Simulation summary

[ωB97X-D3(BJ)] the transition state of the gas-phase protolysis SiCl3OCH3 + CH3OH → SiCl2(OCH3)2 + HCl, singlet path: interatomic distance R(Si-Cl) of the cleaving bond = 2.56 angstrom, Mayer bond order of the scissile silicon–chlorine bond = 0.53, interatomic distance R(H-O) of the cleaving bond = 1.04 angstrom, Mayer bond order of the scissile hydrogen–oxygen bond = 0.69, forming Si–O bond length = 1.78 angstrom, Mayer bond order of the incipient Si···O bond = 0.80